Simulation summary

With RPA+ on HSE06's orbitals, we obtain for Ge migration by the interstitial mechanism in AlAs (zinc-blende, charge 0) a 3D migration barrier of 0.66 eV.
With HSE06 hybrid DFT, we obtain for interstitial sulfur (Sᵢ) diffusion in wurtzite BeO (P6₃mc, No. 186) (2+ charge state) a migration energy barrier along the [1 1 0] direction of 0.91 eV.
Calculations on interstitial carbon (Cᵢ) diffusion in bulk 2H-MoS₂ (neutral charge state) with RPA+ on HSE06's orbitals (remark: The program warned of gap_may_close; this method missed its lab check) yield a migration energy within the (0 0 1) plane of 2.07 eV.
Calculations on interstitial lanthanum (Laᵢ) diffusion in diamond-cubic Si (3+ charge state) with RPA+ on r2SCAN's orbitals (remark: At the highest saddle the closed shell isn't the lowest electronic state; If the spin changes on the way, to 2 unpaired electrons, the barrier in r2SCAN could be as low as 0.94 eV; If the spin changes on the way, to 2 unpaired electrons, the barrier in HSE06 could be as low as 1.17 eV; r2SCAN's gap at that k-point is only 0.23 eV in one structure, and the RPA is unsure at small gaps) yield a 3D migration barrier of 1.04 eV.
With HSE06 hybrid DFT, we obtain for interstitial tungsten (Wᵢ) diffusion in monoclinic HfO₂ (2+ charge state) (remark: The program warned of excitonic_instability at the lowest form or on the highest hop, so an electronic state may not be the lowest; At the highest saddle the closed shell isn't the lowest electronic state; If the spin changes on the way, to 2 unpaired electrons, the barrier in r2SCAN could be as low as 2.65 eV; If the spin changes on the way, to 2 unpaired electrons, the barrier in HSE06 could be as low as 2.78 eV; this method missed its lab check) a diffusion barrier along [1 0 1] of 3.30 eV.
Calculations on migration of the lanthanum vacancy in orthorhombic LaTiO₃ (Pnma, No. 62) (ion charge: 3, path: the easiest) with r2SCAN+U on a learned potential's paths yield a barrier height for migration of 2.63 eV.
With r2SCAN on a learned potential's paths, we obtain for Se migration by the vacancy mechanism in rock-salt ScSe (Fm-3m) (path: the easiest) a barrier height for migration of 1.39 eV.
Calculations on interstitial sulfur (Sᵢ) diffusion in rhombohedral YOF (R3̄m, No. 166) (2+ charge state) with r2SCAN meta-GGA (remark: In r2SCAN a form with the displaced host atom further from the guest, or the host further rearranged, lies up to 0.6 eV below the lowest compact form; In r2SCAN the search met a form with two or more host atoms on other elements' sites, 2.3 eV under the path's top) yield a migration barrier within the (0 0 1) plane of 1.60 eV and an activation barrier for 3D migration (upper bound) of 3.21 eV.
Calculations on Hf migration by the vacancy mechanism in Ga2O3 (C2/m) (β-phase, on Ga's site, paired with a vacancy of Ga, charge -2) with HSE06 hybrid DFT (remark: r2SCAN's barrier changed by -0.35 eV from the smaller supercell to the larger, so it may not be converged in the cell's size) yield a migration energy barrier along the [0 1 0] direction of 2.54 eV and an energy of the highest-lying transition state in which the impurity atom moves of 2.54 eV.
Calculations on migration of the S_{O}–V_{O} pair in hexagonal La₂O₃ (neutral charge state) with HSE06 hybrid DFT (remark: At the highest saddle the closed shell isn't the lowest electronic state; In r2SCAN a state with 2 unpaired electrons is lower at the lowest form or the saddle, and no path was calculated in it; this method missed its lab check) yield a migration energy within the (0 0 1) plane of 3.16 eV.
Calculations on O migration by the vacancy mechanism in Ba5Ta4O15 (P-3m1) (charge: -2, path: the easiest) with HSE06 on a learned potential's paths yield a barrier height for migration of 1.36 eV.
With r2SCAN meta-GGA, we obtain for interstitial germanium (Geᵢ) diffusion in rutile TiO₂ (P4₂/mnm, No. 136) (4+ charge state) (remark: The test that the top is a first-order saddle didn't settle) a migration energy barrier along the [0 0 1] direction of 0.26 eV and an activation barrier for 3D migration (upper bound) of 1.02 eV.
With RPA+ on r2SCAN's orbitals, we obtain for Ge migration by the interstitial mechanism in SiC (4H, charge 0) (remark: this method missed its lab check) a migration energy within the (0 0 1) plane of 1.80 eV.
Calculations on migration of the S_{O}–V_{O} pair in wurtzite ZnO (neutral charge state) with RPA+ on HSE06's orbitals (remark: In r2SCAN, at the highest saddle, a mostly filled level lies 0.18 eV above the host's conduction edge, so with that method's gap the defect may not hold this charge there; this method missed its lab check) yield a migration energy within the (0 0 1) plane of 2.94 eV.
With CCSD(T) embedded in RPA+, we obtain for interstitial bromine (Brᵢ) diffusion in hexagonal BN (1+ charge state) (remark: this method missed its lab check) a migration energy within the (0 0 1) plane of 0.18 eV.
With HSE06 on a learned potential's paths, we obtain for migration of the oxygen vacancy in cubic Sc₂O₃ (ion charge: -2, path: the easiest) a barrier height for migration of 0.94 eV.
Calculations on migration of the Hf_{Ga}–V_{Ga} pair in wurtzite GaN (P6₃mc, No. 186) (2- charge state) with r2SCAN meta-GGA yield a migration barrier within the (0 0 1) plane of 2.51 eV, an energy of the highest-lying transition state in which the impurity atom moves of 2.03 eV and an activation barrier for 3D migration (upper bound) of 2.55 eV.
Calculations on interstitial gadolinium (Gdᵢ) diffusion in Gd2 O6 W1 (P2₁2₁2₁, No. 19) (ion charge: 3, path: the easiest) with r2SCAN on a learned potential's paths yield a barrier height for migration of 0.47 eV.
With HSE06 hybrid DFT, we obtain for interstitial vanadium diffusion in orthorhombic Si₂N₂O (2+ charge state, unpaired electrons: 3) (remark: this method missed its lab check) a diffusion barrier along [0 0 1] of 0.64 eV.
With r2SCAN meta-GGA, we obtain for interstitial nickel (Niᵢ) diffusion in cuprite Cu₂O (Pn3̄m, No. 224) (1+ charge state, unpaired electrons: 1) a 3D migration barrier of 0.57 eV.
Calculations on Sn migration by the interstitial mechanism in GaSb (zinc-blende, charge +2) with RPA+ on r2SCAN's orbitals (remark: r2SCAN's gap at that k-point is only 0.37 eV in one structure, and the RPA is unsure at small gaps) yield a 3D migration barrier of 1.38 eV.
With RPA+ on r2SCAN's orbitals, we obtain for interstitial aluminum (Alᵢ) diffusion in ordered zinc-blende In₀.₅Ga₀.₅As (3+ charge state) a migration energy within the (0 0 1) plane of 1.20 eV.
Calculations on Cu migration by the interstitial mechanism in CaF2 (Fm-3m) (fluorite-type, charge +1) with r2SCAN meta-GGA yield a 3D migration barrier of 1.43 eV.
Calculations on interstitial chlorine (Clᵢ) diffusion in α-quartz GeO₂ (1+ charge state) with HSE06 hybrid DFT (remark: this method missed its lab check) yield a diffusion barrier along [0 0 1] of 0.89 eV.